Calculated properties

PtTeSe4 (C2/m), sheet, 3 layers / r²SCAN+D3(BJ) / ionisation energy 5.07 eV
Ba4SbBr5 (C2/m), (110) surface, 19.0 Å film / HSE06 / ionisation energy 4.25 eV
orthorhombic ordered Si0.5Ge0.25Sn0.25 (Ama2, no. 40), (100) surface, hydrogen-terminated film, 6.0 Å thick / rev-vdW-DF2 / ionisation energy 4.90 eV
tetragonal ordered Ga0.6Al0.4As (I-4m2, no. 119), (100) surface, 8.0 Å thick layer / PBEsol / ionisation energy 5.12 eV
hexagonal FrPbCO3F (P-6m2, no. 187), (11-20) surface, 5.4 Å thick layer / r2SCAN / ionisation energy 5.46 eV
chalcopyrite CuGaSe2, (110) surface, 7.9 Å thick layer / r2SCAN / ionisation energy 5.29 eV
monoclinic Sn2HfF8 (C2/m, no. 12), nanosheet, 2-layer stack / HSE06 / ionisation energy 7.18 eV
trigonal As2Se3 (P-3m1, no. 164), nanosheet, 2-layer stack / HISS / ionisation energy 5.72 eV
ZnO (Pnma), (001) surface, 5.2 Å film / HSE06 / ionisation energy 6.22 eV [measured: ZnO (P63mc): ionisation energy = 7.82 eV (photoemission threshold)]
monoclinic Rb2VF2Cl4 (C2/m, no. 12), (110) surface, 16.8 Å thick layer / HSEsol / ionisation energy 7.61 eV
Ba2NF (R-3m), (10-10) surface, 3.4 Å film / LDA / ionisation energy 0.66 eV
tetragonal AuInTe2 (I-42m, no. 121), (001) surface, 13.8 Å thick layer / r²SCAN+SOC / ionisation energy 5.70 eV
orthorhombic ordered Mg0.2Zn0.8O (Immm, no. 71), (010) surface, 6.4 Å thick layer / r2SCAN / ionisation energy 5.12 eV
tetragonal RbClF (I4/mmm, no. 139), (001) surface, 9.2 Å thick layer / vdW-DF-cx / ionisation energy 5.77 eV
monoclinic ordered Ga0.6Al0.4P0.2As0.8 (Cm, no. 8), (010) surface, 4.0 Å thick layer / WC / ionisation energy 5.40 eV
rhombohedral MgPbS2 (R-3m, no. 166), (11-20) surface, 5.8 Å thick layer / PBEsol / ionisation energy 4.29 eV
cubic Na3NbSe4 (I-43m, no. 217), (001) surface, 18.4 Å thick layer / r2SCAN / ionisation energy 6.00 eV
BaGaAlTe4 (P4/nbm), (100) surface, 4.2 Å film / BEEF-vdW / ionisation energy 5.43 eV
tetragonal ordered Mg0.4Zn0.6S (I-4m2, no. 119), (100) surface, 5.8 Å thick layer / r2SCAN / ionisation energy 6.03 eV
monoclinic SrSnS2 (P21/m, no. 11), (100) surface, 12.6 Å thick layer / r²SCAN+D3(BJ)-ATM / ionisation energy 4.70 eV
CsRbLa2O4 (P-6m2), (11-20) surface, 5.6 Å film / r²SCAN+D4 / ionisation energy 2.55 eV
rock-salt BaPo, (110) surface, 5.0 Å thick layer / r²SCAN+D4+SOC / ionisation energy 4.03 eV
HfS2Br2, nanosheet / PBEsol / ionisation energy 6.06 eV
trigonal SrPb2Te3 (P-3m1, no. 164), (11-20) surface, 9.2 Å thick layer / HSE06 / ionisation energy 4.96 eV